Computed values

| compound | space group | system | theory | remark | isotropic ⁴⁵Sc hyperfine coupling a [MHz] | axial ⁴⁵Sc hyperfine coupling b (A∥ = a + 2b) [MHz] |
|---|---|---|---|---|---|---|
| diamond cubic Si | Fd-3m | Sc on Si's site, charge 0, spin 1/2, about Cs symmetry, nucleus: Sc with 4 Si at 2.61 to 2.67 Å, part of the defect, 2.67 Å from the atom with the most spin | hybrid DFT (HSE06) | transition-metal guests' couplings missed their lab check; sensitive to the k-mesh; rough, as it's sensitive to the k-mesh | 36.7 | 24.4 |